Simulation summary

Q: What does r2SCAN+rVV10 shifted to the HSE06 gap give for K2AcPuTe4 in P2/m?
A: The long-wavelength index of refraction is 2.30, the high-frequency dielectric constant is 5.30, the real refractive index (589 nm) is 2.48, the static electronic birefringence is 0.163, the optical birefringence at 589 nm is 0.246 and the direct optical absorption onset E_onset at 1 μm⁻¹ is 2.39 eV.

Q: What does r²SCAN give for Al₂CFe₄ in I4₁/amd?
A: The colour parameter L* is 74, the a* coordinate in CIELAB color space is 2, the CIE b* is 2 and the C* value in CIELAB color space is 2.

Task: estimate the r2SCAN+U result for AgCr3O8 in C2/m.
Answer: a-axis electron effective mass 5.2 m0, electron effective mass along b 8.5 m0 and effective mass of electrons along the ab-plane normal 11 m0

Q: What does r²SCAN give for Li₃MnSe₆V₂ in C2/m?
A: The Mn 3d projected DOS at the Fermi level (states/eV per Mn atom) is 0.51, the V 3d projected DOS at the Fermi level (states/eV per V atom) is 0.27 and the Se 4p projected DOS at the Fermi level (states/eV per Se atom) is 0.27.

Task: estimate the r²SCAN result for fluorite-type neptunium dihydride.
Answer: reflectivity at 450 nm 35 %, reflectivity at 550 nm 38 %, reflectivity at 633 nm 38 % and reflectivity at 650 nm 36 %

Q: What does r2SCAN+rVV10 shifted to the HSE06 gap give for C32H28N2S4 in P-1?
A: The direct optical absorption onset E_onset at 1 μm⁻¹ is 3.72 eV, the calculated absorption onset relative to the band gap is 0.02 eV, the direct optical absorption onset E_onset at 10 μm⁻¹ is 4.04 eV, the direct optical absorption coefficient α at λ = 589 nm is 0.00 per μm and the theoretical maximum power conversion efficiency of a 0.5 μm thick solar cell from direct absorption is 0.5 %.

Q: What does HSE give for Eu2Mo3O12 in C2/c?
A: The calculated minimum direct energy gap is 3.13 eV.

Q: What does r²SCAN give for Al₂La₃Y in Pmc2₁?
A: The ratio of absorption cross-section to particle volume for a small sphere suspended in water at wavelengths of 400 to 700 nm is 15 μm²/μm³ and the ratio of absorption cross-section to particle volume for a small sphere suspended in water at wavelengths of 700 to 1350 nm is 4.2 μm²/μm³.